First-principles data

isolated slab with 6 metal-atom layers built from bulk antipolar Pbca HfO₂ in the (001) orientation, Miller indices based on a 10.0 × 5.2 × 5.0 Å unit cell, relaxed in-plane lattice constants, areas taken before relaxation, unpassivated
functional: r2SCAN+rVV10
remark: not checked against measurements
ECN of cation layer 1 from each surface, averaged over the two sides: 5.5
ECN of cation layer 2 from each surface, averaged over the two sides: 6.7
ECN of cation layer 3 from each surface, averaged over the two sides: 6.8

HBr adsorbed on Mo(110) with an Br precoverage of 6.2 nm⁻², surface cell area 1.12 nm²
functional: optB88-vdW//rev-vdW-DF2
remark: the same calculation in rev-vdW-DF2 missed its lab check on clean surfaces
adsorption energy ΔE_ads (exothermic negative): -0.49 eV
change in adsorbate binding energy from the clean surface (positive = weakened, negative = strengthened): 0.01 eV

a-In-Ga-O (cation ratio In:Ga = 1:1), Ga atom (bonded to 5 O at 1.85 to 2.01 Å), defect-free quenched configuration #2
functional: LAK on r2SCAN geometries
remark: such values missed their lab check; a learned potential made the glass
quadrupole interaction constant C_Q of the ⁷¹Ga nucleus: -16.2 MHz

single W vacancy at the bcc-W(310) surface, unreconstructed surface, larger 156-site supercell
functional: DFT (PBEsol)
remark: the same calculation in r2SCAN missed its lab check on pure metals' adatoms
diffusion barrier E_m along [001]: 2.08 eV
E_m (⊥ [001]): 2.77 eV

rhombohedral BaTiO₃ in R3m, no. 160, B_O
functional: HSE06 hybrid DFT
remark: an unsure finite-size correction; the host's gap is unsure
transition level (+5/+4) above E_v: 3.14 eV
transition level (+5/+4) below E_c: 1.15 eV

bare amorphous Al2O3, reaction Al* + MoF6(g) → [1 Mo in Al's place, with 3 F adsorbed]* + AlF3(g) at a top Al atom (originally bonded to 3 O), 1.11 nm² cell
functional: rev-vdW-DF2//r2SCAN+rVV10
remark: not checked against measurements; one patch of a glass that a learned potential made
reaction energy for the conversion step: -3.47 eV

orthorhombic YNiGe in Pnma, no. 62, DFT-r2SCAN optimised structure, b_0 < a_0 < c_0
functional: r2SCAN + Boltzmann transport with a constant mean free path
remark: this method missed its lab check
apparent charge-carrier density from the modulus of the mean Hall constant at 295 K: 2.57 ×10²² cm⁻³
ratio of Hall mobility to mean free path (in nm) at 295 K: 1.51 cm² V⁻¹ s⁻¹

Ti3AlC in Pm-3m, r2SCAN structure
functional: r2SCAN meta-GGA
remark: the lattice has imaginary phonons at 295 K in one or more functionals
average Fermi velocity: 3.30 ×10⁵ m/s

gas-phase reaction SiCl3(CH2CH2CH3) + Si(OCH3)(OSiH3)3 → Si(OSiH3)3(OSiCl2(CH2CH2CH3)) + CH3Cl, second reactant: a molecular model of a methoxy group; surface modeled: silica
functional: PBE0-D3(BJ)//ωB97X-D3(BJ)
remark: not checked against measurements
enthalpy change from reactants to products at 298 K: -63.8 kJ mol⁻¹

Ru(cyclo-CH₂CHCHCHCHCH)(C₆H₆)(ads) on Ru(101̄5)
functional: r2SCAN+rVV10//rev-vdW-DF2
remark: the same calculation in rev-vdW-DF2 missed its lab check
ΔE_f (vs. Ru(s), CH₄(g), H₂(g)): 9.35 eV

the reaction CH2CH* → C2H2* + H* on Al-terminated Al3Ti(110)
functional: rev-vdW-DF2
remark: not checked against measurements
energy change of the surface reaction, each species adsorbed on its own: -0.06 eV

amorphous Ta₂O₅ film surface with an areal OH density of 4.7/nm², reaction O-H* + Hf(NMe2)4 → O-Hf(NMe2)3* + HNMe2 (Hf(NMe2)4 = tetrakis(dimethylamido)hafnium) at a full inhibitor layer of butylphosphonic acid (bound by BuPO3H2 + OH* → PC4H10O3* + H2O; 4.7 per nm²), less one molecule per cell,, surface cell area 1.27 nm², p = 10 Pa
functional: transition-state theory on HSE06-D3(BJ)//r2SCAN+rVV10
remark: not checked against measurements; a lower path may exist; from a constrained structure, not a true saddle; one patch of a glass that a learned potential made; the reference layer relaxed to a lower form; the slab has a lower form; with estimated vibrations
base-10 logarithm of the unimolecular rate constant from the adsorbed state in s⁻¹ at 250 °C: -36.7